{"compound": "tetragonal Ta₂N", "space_group": "I4₁/amd", "method": "TPSS", "remark": "doubtful: it includes the strain energy of another functional's geometry", "ΔE_f [eV/atom]": -0.86, "measured": "Ta2N (hexagonal): formation enthalpy -272.4 kJ/mol (298 K)"}